Computed values

Within HSE06, the Y_Ge–Al_Ge center in alpha-quartz germanium(IV) oxide (P3_121, trigonal) (charge -1, spin 1/2, about C1 symmetry, nucleus: O with 1 Ge at 1.71 Å and 1 Al at 1.72 Å, 2.62 Å from the atom with the most spin) is found to have a principal ¹⁷O hyperfine value (smallest in size) of 1.45 MHz, a principal ¹⁷O hyperfine value (middle in size) of 1.61 MHz, a principal ¹⁷O hyperfine value (largest in size) of -30.6 MHz and a core-polarization part of the isotropic ¹⁷O hyperfine coupling of 8.87 MHz. The In_Hf–C_O center in baddeleyite-type hafnium(IV) oxide (charge 0, spin 1/2, on the O site with 3 Hf at a mean 2.08 Å, about C1 symmetry, nucleus: O with 3 Hf at 2.05 to 2.10 Å, 2.82 Å from the atom with the most spin) was studied in HSE06, where its principal ¹⁷O hyperfine value (smallest in size) equals -5.17 MHz, its principal ¹⁷O hyperfine value (middle in size) equals -5.23 MHz, its principal ¹⁷O hyperfine value (largest in size) equals -15.8 MHz and its core-polarization part of the isotropic ¹⁷O hyperfine coupling equals 2.67 MHz. The Ir_i defect in low quartz (silicon(IV) oxide) (charge +2, spin 1/2, about C1 symmetry, nucleus: O with 2 Si at 1.68 to 1.69 Å and 1 Ir at 2.07 Å, 2.07 Å from the atom with the most spin) was studied in HSE06, where its principal ¹⁷O hyperfine value (smallest in size) equals -2.47 MHz, its principal ¹⁷O hyperfine value (middle in size) equals -2.88 MHz, its principal ¹⁷O hyperfine value (largest in size) equals -6.84 MHz and its core-polarization part of the isotropic ¹⁷O hyperfine coupling equals 0.30 MHz. Within HSE06, the F_i–Ti_Zr center in monoclinic zirconium(IV) oxide (charge -2, spin 1/2, about C1 symmetry, nucleus: O with 2 Zr at 2.04 to 2.07 Å, 1 Ti at 2.13 Å and 1 F at 2.30 Å, 2.13 Å from the atom with the most spin) is found to have a principal ¹⁷O hyperfine value (smallest in size) of -1.98 MHz, a principal ¹⁷O hyperfine value (middle in size) of 3.22 MHz, a principal ¹⁷O hyperfine value (largest in size) of 3.75 MHz and a core-polarization part of the isotropic ¹⁷O hyperfine coupling of 0.10 MHz. Within HSE06, the Ti_Mg–Na_Mg center in magnesium monoxide (MgO) (charge -1, spin 1, about C2v symmetry, nucleus: O with 6 Mg at 2.10 to 2.11 Å, 4.69 Å from the atom with the most spin, mean of 4 alike) is found to have a principal ¹⁷O hyperfine value (smallest in size) of -0.25 MHz, a principal ¹⁷O hyperfine value (middle in size) of -0.25 MHz, a principal ¹⁷O hyperfine value (largest in size) of -0.63 MHz and a core-polarization part of the isotropic ¹⁷O hyperfine coupling of 0.02 MHz. The O_i–Ta_Hf center in ordered Hf0.5Zr0.5O2 (Pc, monoclinic) (polar orthorhombic phase, Hf and Zr in alternate (001) planes, charge -2, spin 1/2, about C1 symmetry, nucleus: O with 1 Ta at 2.12 Å, 2 Zr at 2.17 to 2.21 Å and 1 Hf at 2.27 Å, 2.12 Å from the atom with the most spin) was studied in HSE06, where its principal ¹⁷O hyperfine value (smallest in size) equals 3.56 MHz, its principal ¹⁷O hyperfine value (middle in size) equals 4.33 MHz, its principal ¹⁷O hyperfine value (largest in size) equals -6.31 MHz and its core-polarization part of the isotropic ¹⁷O hyperfine coupling equals 1.33 MHz. Within HSE06, the Pt_Al defect in alpha-aluminum(III) oxide (R-3c, rhombohedral) (charge -2, spin 1/2, about C1 symmetry, nucleus: O with 3 Al at 1.78 to 1.88 Å, 2.54 Å from the atom with the most spin) (remark: this charge is never the stable one) is found to have a principal ¹⁷O hyperfine value (smallest in size) of -24.0 MHz, a principal ¹⁷O hyperfine value (middle in size) of -24.0 MHz, a principal ¹⁷O hyperfine value (largest in size) of -46.3 MHz and a core-polarization part of the isotropic ¹⁷O hyperfine coupling of 5.50 MHz. Li on Zn's site next to N on O's site in wurtzite ZnO (P63mc) (charge -1, spin 1/2, about C3v symmetry, nucleus: O with 1 Li at 1.92 Å and 3 Zn at 1.93 to 1.94 Å, 3.35 Å from the atom with the most spin, mean of 3 alike) was studied in HSE06, where its principal ¹⁷O hyperfine value (smallest in size) equals -0.41 MHz, its principal ¹⁷O hyperfine value (middle in size) equals -0.43 MHz, its principal ¹⁷O hyperfine value (largest in size) equals -3.94 MHz and its core-polarization part of the isotropic ¹⁷O hyperfine coupling equals 0.77 MHz. Within HSE06, the P_Si–N_O center in hafnon (hafnium(IV) silicate) (charge -1, spin 1/2, about C1 symmetry, nucleus: O with 1 Si at 1.61 Å and 2 Hf at 2.18 to 2.19 Å, 2.19 Å from the atom with the most spin, the lower in isotropic coupling's size of 2 such) (remark: this charge is never the stable one) is found to have a principal ¹⁷O hyperfine value (smallest in size) of 4.53 MHz, a principal ¹⁷O hyperfine value (middle in size) of 9.21 MHz, a principal ¹⁷O hyperfine value (largest in size) of 9.65 MHz and a core-polarization part of the isotropic ¹⁷O hyperfine coupling of 0.21 MHz. The Al_La–Al_La center in hexagonal lanthanum sesquioxide (charge +1, spin 1/2, about C1 symmetry, nucleus: O with 4 La at 2.37 to 2.48 Å, 2.96 Å from the atom with the most spin) was studied in HSE06, where its principal ¹⁷O hyperfine value (smallest in size) equals 1.14 MHz, its principal ¹⁷O hyperfine value (middle in size) equals 1.20 MHz, its principal ¹⁷O hyperfine value (largest in size) equals -11.5 MHz and its core-polarization part of the isotropic ¹⁷O hyperfine coupling equals 3.44 MHz.